Computed values

Within DFT-r2SCAN, Zr4VGa3 (space group No. 140) is found to have a saturation magnetization of 0.15 T and a spin polarization P at the Fermi energy of 6 %.
Ba5Pd2Ga (space group No. 140) was studied in DFT-r2SCAN, where its saturation magnetization equals 0.019 T and its spin polarization P at the Fermi energy equals 5 %.